Computed values

* Co₅Ni₄Ru (Pm, monoclinic), cobalt-site manganese (site 3 of 5), 20% Mn-doped: PBEsol density of states N(E) averaged over approximately EF ± 0.4 eV 1.274 states/eV per atom, spin polarization P close to the Fermi level -2.61 %, total spin magnetic moment of the cell 10.7 Bohr magnetons, maximum local spin moment 2.331 Bohr magnetons